Calculated properties

Pt$_3$BrCl$_5$ (space group C2) by HSE06, on the structure from rev-vdW-DF2 -> electronic contribution to the relative permittivity at the HSE06 level 4.39
MgCu$_2$S$_2$ (space group P-3m1) by HSE06, on the structure from HSE06 -> electronic contribution to the relative permittivity at the HSE06 level 6.67
Mg4CdS5 (space group R-3m) by HSE06, on the structure from r2SCAN+rVV10 -> electronic contribution to the relative permittivity at the HSE06 level 5.35
BeNaAs (space group P4/nmm) by HSE06, on the structure from r2SCAN+rVV10 -> electronic contribution to the relative permittivity at the HSE06 level 7.32
Ca$_2$NI (space group P6$_3$/mmc) by HSE06, on the structure from r2SCAN -> electronic contribution to the relative permittivity at the HSE06 level 4.97
Al$_5$Na$_3$P$_6$ (space group P31m) by HSE06, on the structure from r2SCAN+rVV10 -> electronic contribution to the relative permittivity at the HSE06 level 6.50
AsCl5 (space group R3m) by HSE06, on the structure from r2SCAN+D4 -> electronic contribution to the relative permittivity at the HSE06 level 4.48